First-principles data

1. monoclinic Ge1 N4 Si2 (0 1 0) surface [P21/m], 4.4 Å thick film: revPBE IP 5.59 eV
2. zinc-blende silicon carbide (1 1 0) surface, H-terminated 15.4 Å slab: HSE06 IP 5.71 eV